Calculated properties

r2SCAN+rVV10 gives initially bare GaN(10-10), after replacing 2 N by 3 O at 3.0 places per nm² (lateral cell area of 0.99 nm²) a number of broken back bonds per cell of 0.

r2SCAN+rVV10 gives a rearranged form of fluorinated α-Al2O3(1-102), with terminal F and bridging F, after replacing 0.8 O per nm² by 2 F each (lateral cell area of 1.22 nm²) (remark: a rebuilt layer, which a real surface needn't reach) a number of broken back bonds per cell of 14.

r2SCAN+rVV10 predicts that the fluorinated (111) facet of bixbyite-structured Y2O3 carrying 3.1 bridging fluorine atoms per square nanometer, after taking up 4.1 HF per square nanometer (lateral cell area of 1.94 nm²) (remark: a rebuilt layer, which a real surface needn't reach) has a number of broken back bonds per cell of 2.

r2SCAN+rVV10 predicts that H-capped 4H-SiC(0001) with 9.2 H per nm² swapped for Br (one H on every top Si before exchange) (lateral cell area of 0.98 nm²) (remark: a rebuilt layer, which a real surface needn't reach; on the hexagonally stacked one of this polytype's two terraces) has a number of broken back bonds per cell of 12.